| crystal | case | functional | remark | result |
|---|---|---|---|---|
| NiAl (CsCl prototype), Σ3 (111)[11̄0] symmetric tilt grain boundary, Al on Ni site | areal concentration: one antisite defect in every 0.57 nm² | DFT (PBEsol) | not checked against measurements | segregation energy from a substitutional site in bulk NiAl (negative if bound) (most stable site) -0.71 eV |
| Cl-for-Ni substitution at the coincidence-site-lattice interface of NiAl(110) with O-terminated α-quartz SiO₂(0001) | substituting for Ni 0.2 Å from the interface plane, towards the SiO2, one solute atom per 1.74 nm², matched at 15:8 surface cells, rotated by 30°, SiO2 strained by 2.9% and 0.8% | r2SCAN meta-GGA | not checked against measurements; an idealized interface, with no sites tried inside the SiO2; the partner has distorted; the solute relaxes over 1 Å off that site | segregation energy from a substitutional site in bulk NiAl (negative if bound) -5.32 eV |